First-principles data

Compound; Space group; System; Theory; Result
HfMo2Se2Te4; P3m1; on the lattice of TiMo2Se2Te4; r2SCAN+rVV10; "mean distance to the nearest neighbour 2.693 Å; mean distance from the Hf site to its 6 nearest neighbours 2.649 Å"
In4Al2P3As3; P3m1; on the lattice of In4Ga2P3As3; r²SCAN; "mean distance to the nearest neighbour 2.489 Å; mean distance from the Al site to its 4 nearest neighbours 2.462 Å"